First-principles data

According to DFT-PBEsol, KCNS (Pbcm) (+3% uniaxial strain along [100], other dimensions held) (remark: doubtful) has a direction-averaged hole mass mh (harmonic mean) of 1.565 m0.
According to hybrid DFT (HSE06), Sr2BiSbO4BrCl (Pm) (at 2 GPa) has a cell length a of 6.813 Å, a unit-cell parameter b of 4.181 Å, a lattice parameter c of 7.725 Å, a mass density of 5.336 g/cm3, an average nearest-neighbor distance of 2.306 Å and a shortest Cl–X distance (X in the first shell) of 2.951 Å.
According to TPSS, CsKBi₃ (Fmmm) has a DOS near EF (about ±0.2 eV) of 0.259 states/eV per atom.
At the SevenNet-0 (machine-learned potential) level, pyrite-type SiP₂ shows a polycrystalline longitudinal sound velocity of 6.507 km s⁻¹, a transverse acoustic velocity vT in polycrystalline form of 3.266 km s⁻¹ and a Debye temperature derived from elastic moduli of 435.0 K.